Calculated properties

formula & system & method & remark & IR intensity gained per cell (single-line equivalent at equal height) [km/mol] \\
\hline
amorphous SiO2 with 4.1 OH per nm² & gain peak (mostly the C-C stretch of CH3 bonded to C) in the infrared difference spectrum (after less before, reacting groups only, field normal to the surface, 20 cm-1 line width) of the step O-H* + Hf(NEtMe)4 → O-Hf(NEtMe)3* + HNEtMe, 1.5 nm² cell & r²SCAN+rVV10 & not checked against measurements; one small patch, and a learned potential made the glass; the product may have lower forms & 28 \\